Computed values

r2SCAN with the coupling to phonons run on TlCu2Se2 (space group No. 139) finished: linear specific heat coefficient at the r2SCAN level = 6.49 mJ/(mol K²)
r2SCAN run on A15 Ta3Ge(100) finished: vacuum work function = 3.95 eV
r2SCAN run on Na4Li3Mo3O12Cl (space group No. 218) finished: shear modulus G = 11 GPa, Young modulus = 30 GPa
r2SCAN+rVV10 run on Cs2AgIn3Te6 (space group No. 15) finished: calculated density = 5.17 g/cc, signed distance to the hull of all other phases (positive above) = -2 meV atom⁻¹, cohesive energy (E_coh) = 3.03 eV atom⁻¹
G0W0@r2SCAN run on AlGe2N4 (space group No. 122) finished: quasiparticle band narrowing at the Fermi energy (G₀W₀ on top of r²SCAN) = 6 %, occupied quasiparticle bandwidth from one-shot GW on r2SCAN = 10.57 eV, quasiparticle renormalization factor Z at EF from G₀W₀ on top of r²SCAN = 0.54
r2SCAN run on θ-Ni2Si finished: formation enthalpy = -0.48 eV atom⁻¹; vs experimental value: Ni2Si (Pnma): formation enthalpy = -132 kJ/mol
evGW0 run on half-Heusler ZrRuTe finished: calculated bandgap energy = 1.36 eV
r2SCAN run on Li2AgTaTe4 (space group No. 10) finished: shear modulus G = 18 GPa, Young modulus = 47 GPa
r2SCAN+rVV10 run on TaRu2Cd (space group No. 225) finished: formation enthalpy = -0.14 eV atom⁻¹
r2SCAN run on ordered MoGa1.5Al3.5 (space group No. 150) finished: net spin moment = 0.00 μB/atom
G0W0@r2SCAN run on KSr2As (space group No. 166), start: r²SCAN finished: G0W0 electron lifetime at 2 eV = 1.8 fs, electron λ_inel (2 eV, G₀W₀) = 0.7 nm, hot-hole lifetime at 2 eV (G0W0) = 4.8 fs, inelastic scattering length of holes at 2 eV in the G0W0 approximation = 1.0 nm, electron λ_inel (5 eV, G₀W₀) = 0.3 nm
r2SCAN run on Zr4TiSnO12 (space group No. 4) finished: net spin moment = 0.00 μB/atom
r2SCAN, for the best-conducting or the mean polarisation run on TiB4 (space group No. 71) (remark: above a zero of ε1 at 1.55 eV that is too damped to count) finished: ħω_p of the lowest plasmon (most conductive polarisation or polarisation average) = 22.49 eV
r2SCAN run on GdSiBO5 (space group P21/c) finished: signed distance to the hull of all other phases (positive above) = 61 meV atom⁻¹, cohesive energy (E_coh) = 6.78 eV atom⁻¹
r2SCAN, Reuss's bound at 300 K run on BaYbF4 (space group No. 141) finished: r2SCAN Reuss-averaged bulk modulus at room temperature = 67.3 GPa
an independent-particle absorption spectrum (r2SCAN+rVV10, shifted to HSE06's gap) run on Ga2GeTe4 (space group No. 79) finished: IPA birefringence Δn(0) in the static limit = 0.135, variation of the optical absorption onset with polarisation = 0.32 eV, static refractive index in the independent-particle approximation = 3.58, high-frequency dielectric constant ε∞ in the independent-particle approximation = 12.81, theoretical maximum solar cell efficiency for a film 50 nm thick = 12.0 %, calculated optical absorption edge minus bandgap = 0.57 eV